First-principles data

DFT-PBE gives O5 Sb1 Ta1 (space group C2/m, No. 12) a cell parameter a of 7.825 Å, a b of 7.718 Å and a c-axis lattice parameter of 6.830 Å.
DFT-PBE predicts that the B_C defect in C1 Hf2 N1 Zr1 (space group R3m, No. 160) (14.3% B substitution) has a cell parameter a of 3.292 Å, a c-axis lattice parameter of 23.66 Å, an average bond length at the dopant site (6 nearest neighbors) of 2.336 Å and a lattice volume change on a per-atom basis of 0.677 %.